{"formula": "SnPtS2Se2", "sg": "P2/m", "case": "ultrathin sheet, 2-layer slab", "xc": "PBE+D3(BJ)", "conduction band minimum below the vacuum level [eV]": 4.7}
{"formula": "sinoite (Si2N2O)", "case": "(010) face, thickness t = 11.0 Å", "xc": "PBE+D3(BJ)", "conduction band minimum below the vacuum level [eV]": 3.4}
{"formula": "(10-10) Sr2MgH6 surface", "sg": "P-3m1", "case": "thickness t = 14.1 Å", "xc": "DFT (PBE)", "conduction band minimum below the vacuum level [eV]": 1.2}
{"formula": "ZrSn2PtSe8", "sg": "P2/m", "case": "sheet, 1 layer", "xc": "DFT (PBEsol)", "conduction band minimum below the vacuum level [eV]": 5.5}